Within LDA, a two-dimensional structure of GeCrTe3 [R-3] (2 layers thick) is found to have an electron affinity of 4.9 eV.
Within r2SCAN, SnGe3(11-20) [P3m1] (film thickness: 6.2 Å, termination: H) is found to have an electron affinity of 3.1 eV.